First-principles data

| Formula | Symmetry | System | Theory | Result |
|---|---|---|---|---|
| Ta4NbC5 | R-3m | neutral Nb vacancy, 40-atom cell, from the pure elements | PBEsol | formation energy 4.81 eV |
| Mo4Se5STe2 | - | sheet | HSE06 | calculated band gap 1.85 eV |